DFT (PBEsol) run on β-Ge3N4, biaxial ε∥ = -0.5%, (0001) plane finished: ε⊥ (normal to the (0001) plane) = 0.237 %
DFT (PBEsol) run on ZrTaNb4N6 [P3m1, trigonal], biaxial ε∥ = -0.75%, (0001) plane finished: ε⊥ (normal to the (0001) plane) = 0.389 %
DFT (PBEsol) run on Hf3Mo2WC3N3 [P31m, trigonal], biaxial ε∥ = -1%, (0001) plane finished: ε⊥ (normal to the (0001) plane) = 0.316 %
DFT (PBEsol) run on ordered In0.5Ga0.5P [P3m1, trigonal], biaxial ε∥ = -1.5%, (0001) plane finished: ε⊥ (normal to the (0001) plane) = 0.721 %
DFT-LDA run on InGaAsSb [R3m], +1.5% biaxial strain in the (0001) plane finished: ε⊥ (normal to the (0001) plane) = -0.918 %
rVV10 run on FeBr3 [R-3, rhombohedral], biaxial ε∥ = -2.4%, (0001) plane finished: ε⊥ (normal to the (0001) plane) = 1.308 %
DFT (PBEsol) run on Li2NbBiO6 [R3, rhombohedral], biaxial ε∥ = -1%, (0001) plane finished: ε⊥ (normal to the (0001) plane) = 0.013 %
DFT (PBEsol) run on ordered Mg0.5Zn0.5O [P3m1, trigonal], biaxial ε∥ = +3%, (0001) plane finished: ε⊥ (normal to the (0001) plane) = -2.171 %
PBE+D3(BJ) run on TaNbS3Se [P3m1], +0.8% biaxial strain in the (0001) plane finished: ε⊥ (normal to the (0001) plane) = -0.325 %
rev-vdW-DF2 run on BAs [P6_3/mmc, hexagonal], biaxial ε∥ = +3%, (0001) plane finished: ε⊥ (normal to the (0001) plane) = -0.070 %
DFT (PBEsol) run on Ti2TaAlC2 [P6_3/mmc, hexagonal], biaxial ε∥ = -2.4%, (0001) plane finished: ε⊥ (normal to the (0001) plane) = 1.661 %
DFT (PBE) run on rhombohedral LaAlO3 [R-3c], +0.8% biaxial strain in the (0001) plane finished: ε⊥ (normal to the (0001) plane) = -0.355 %